* AgIn (P-6m2), +2% [11-20] uniaxial strain: DFT-PBEsol average volume per atom 20 Å3/atom
* RuFeBr6, atomically thin sheet, -0.8% in-plane biaxial strain: DFT-PBE (remark: doubtful) workfunction 5.7 eV